Calculated properties

1. single Co adatom on Cu(111) with 0.25 ML Mn substituted into the top layer: DFT-PBEsol (remark: the added element's arrangement is assumed) distance to the nearest Cu atom (at the easiest hop's saddle) 2.29 Å, height above the clean surface's outermost atom (at the easiest hop's saddle) 1.59 Å, Bader charge (at the easiest hop's saddle) 0.09 e, magnitude of its Hirshfeld spin moment (at the easiest hop's saddle) 1.99 μB